r2SCAN + SOC gives tetragonal FeNi5Pd2 in I4/mmm an iron orbital moment m_orb for S ∥ c of 0.053 μ_B, a palladium orbital moment m_orb for S ∥ c of 0.022 μ_B, a Fe orbital moment for magnetization along the a axis of 0.052 μ_B and a Pd orbital moment for magnetization along the a axis of 0.019 μ_B.